Simulation summary

clean (100) face of TiN versus amorphous Si₃N₄ carrying 4.3 NH₂ and 4.3 NH groups per square nanometer, initial uptake of (benzene)(1,3-cyclohexadiene)ruthenium after the inhibitor bis(dimethylamino)dimethylsilane (100 Pa; a layer with a one-molecule gap in each cell wherever it stays), precursor pressure at the surface 10 Pa
functional: transition-state theory on r2SCAN+rVV10 (no better than guessing on published processes)
remark: this method missed its lab check on sticking probabilities; first steps on ideal surfaces, not a film's selectivity; one patch of a glass that a learned potential made; the limits are for a further step that takes 1 s or no time; the slab has a lower form; this approach missed its lab check on selectivity; uptake on Si3N4 may be too low; uptake on TiN(100) is rough
lower bound on log₁₀(r_TiN(100)/r_Si₃N₄) at 150 °C: 14.7
lower bound on log₁₀(r_TiN(100)/r_Si₃N₄) at 250 °C: 11.9
lower bound on log₁₀(r_TiN(100)/r_Si₃N₄) at 350 °C: 12.2
upper estimate of the log10 relative uptake rate, TiN (100) versus Si₃N₄, at 150 °C: 19.3
upper estimate of the log10 relative uptake rate, TiN (100) versus Si₃N₄, at 250 °C: 18.4
upper estimate of the log10 relative uptake rate, TiN (100) versus Si₃N₄, at 350 °C: 19.8